Simulation summary

H interstitial near the o-HfO₂(100)/a-Al₂O₃ interface, 6.3 Å into orthorhombic HfO₂ from interface 2, bonded to 1 O in charge state +1 and to 2 Hf in charge state -1 by hybrid DFT (HSE06) (remark: one site in one model; a metastable level; the H stays a proton, with its electrons on the stack's own atoms; this method missed its lab check; includes rebonding) -> frozen-geometry 0 → -1 transition level above the valence-band top of orthorhombic HfO₂ 6.06 eV, E_rel (q: 0 → -1, after the vertical transition) 3.69 eV, frozen-geometry -1 → 0 transition level above the valence-band top of orthorhombic HfO₂ 0.61 eV, E_rel (q: -1 → 0, after the vertical transition) 1.76 eV, ΔQ = (Σ mi ΔR_i²)^½ between charge states 0 and -1 8.1 amu^½ Å